Simulation summary

According to r²SCAN+rVV10, KMoO2F in P3121 has a mass density of 4.77 g/cm^3, a ΔE vs. competing phases of 78 meV atom⁻¹, an energy of cohesion of 5.10 eV atom⁻¹ and a DOS at E_F of 0.10 per eV per atom.